At the PBEsol level, ordered MgTe0.5Se0.5 [P4/mmm] (superlattice, 3/3 stacking) shows an E_form of -1.01 eV per atom.
At the r2SCAN+rVV10 level, Fe2CoGe [P4/mmm] shows an E_form of -0.07 eV per atom.
At the LDA level, ordered AlAs0.25Sb0.75 [R3m] (remark: doubtful: it includes the strain energy of another functional's geometry) shows an E_form of -0.19 eV per atom.
At the MACE-MPA-0 (machine-learned potential) level, Ba6ZrTe3Se5 [Fmm2] shows an E_form of -1.76 eV per atom.